Q: What does PET-OMAD-S (machine-learned potential) give for tetragonal Be2SnPbBi4 intermetallic (space group I-4, tetragonal)?
A: The compression modulus is 42 GPa.

Q: What does r²SCAN give for monoclinic TiMg8Si3S16 (space group Pm, monoclinic)?
A: The theoretical density is 2.469 g/cm^3, the average nearest-neighbour interatomic distance is 2.274 angstrom, the a is 5.953 angstrom, the lattice constant b is 7.443 angstrom, the lattice parameter c is 12.74 angstrom and the cell angle beta (conventional cell) is 90.10 deg.

Task: estimate the optB86b-vdW result for cubic HfPd7 intermetallic (space group Fm-3m, cubic) (at 3 GPa).
Answer: volume per atom 15.1 Å³/atom

Q: What does TASK give for tetragonal Li2PbNb2O7 (lithium lead niobium oxide) (space group I4/mmm, tetragonal)?
A: The calculated electronic band gap is 2.44 eV.